Compound  Space group  System  Theory  Remark  Formation enthalpy [eV]
GaB<sub>4</sub>P<sub>5</sub>  Imm2  neutral vacant P site (next to 2 B and 2 Ga), 30-site supercell, all Δμ = 0 relative to the elemental phases  DFT (r2SCAN)  -  2.06
Ga<sub>4</sub>Al<sub>2</sub>PAs<sub>5</sub>  R3  neutral vacant Al site (site 2 of 2), 48-site supercell, all Δμ = 0 relative to the elemental phases  TM  doubtful: it includes the strain energy of another functional's geometry  3.67
Ti<sub>2</sub>Fe<sub>3</sub>Ge<sub>2</sub>  R3m  neutral vacant Ge site (11-fold site), 28-site supercell, all Δμ = 0 relative to the elemental phases  SevenNet-0 (machine-learned potential)  -  3.84
Al<sub>5</sub>Sb<sub>3</sub>Te<sub>3</sub>  Pmm2  neutral Te-on-Sb antisite defect (site 2 of 2), 44-site supercell, all Δμ = 0 relative to the elemental phases  AM05  doubtful: it includes the strain energy of another functional's geometry  0.64
SrRh<sub>2</sub>P<sub>2</sub>  P3<sub>2</sub>21  neutral native Rh interstitial, 30-site supercell, all Δμ = 0 relative to the elemental phases  r2SCAN+D3(BJ)-ATM  -  1.27
Au8Ag3Ga2  Cmmm  neutral Au interstitial, 26-atom cell, from the pure elements  r2SCAN-L  doubtful: it includes the strain energy of another functional's geometry  -0.13
Ba<sub>4</sub>SrSn<sub>3</sub>O<sub>12</sub>  Im-3m  neutral native Ba interstitial, 40-site supercell, all Δμ = 0 relative to the elemental phases  PET-OMat-S (machine-learned potential)  -  0.67
Ca<sub>3</sub>Cu<sub>8</sub>Ga<sub>3</sub>  P-1  neutral Cu-on-Ca antisite defect (15-fold site), 28-site supercell, all Δμ = 0 relative to the elemental phases  hybrid DFT (HSE06)  doubtful: it includes the strain energy of another functional's geometry  1.23
ordered W<sub>0.5</sub>Mo<sub>0.5</sub>SSe<sub>0.5</sub>Te<sub>0.5</sub>  P3m1  neutral vacant Mo site (next to 6 Te), 36-site supercell, all Δμ = 0 relative to the elemental phases  PET-OMAD-S (machine-learned potential)  doubtful: it includes the strain energy of another functional's geometry  2.03
ordered In<sub>0.375</sub>Al<sub>0.625</sub>P  R3m  neutral vacant P site (site 3 of 8), 48-site supercell, all Δμ = 0 relative to the elemental phases  hybrid DFT (HSE06)  doubtful: it includes the strain energy of another functional's geometry  2.96
alpha-MoB<sub>2</sub>  -  neutral vacant Mo site, Mo-rich environment, 24 atoms per supercell  AM05  doubtful: it includes the strain energy of another functional's geometry  0.84
PtZn<sub>2</sub>Al  P6<sub>3</sub>/mmc  neutral Al-on-Zn antisite defect, 32-site supercell, all Δμ = 0 relative to the elemental phases  vdW-DF-cx  doubtful: it includes the strain energy of another functional's geometry  -0.39
Zr8CO3  C2/m  neutral O vacancy (site 1 of 2), 36-atom cell, from the pure elements  DFT (r2SCAN)  -  5.71
BeCdGe<sub>2</sub>As<sub>4</sub>  I-4  neutral Li at an interstitial site, 32-site supercell, all Δμ = 0 relative to the elemental phases  DFT (PBEsol)  -  -0.21
BaPt<sub>4</sub>Pd<sub>8</sub>  C2/m  neutral vacant Pd site (10-fold site), 26-site supercell, all Δμ = 0 relative to the elemental phases  DFT (r2SCAN)  -  1.02
La2Rh2Pd4B  P4/mmm  neutral Pd vacancy (13-fold site), 36-atom cell, from the pure elements  r2SCAN+SOC  doubtful: it includes the strain energy of another functional's geometry  1.36